elpasolite Cs2NaInF6(110) slab, top layer 2 F, then Cs2NaInF2
functional: r2SCAN
outer atoms move out from slab middle (F): -0.16 Å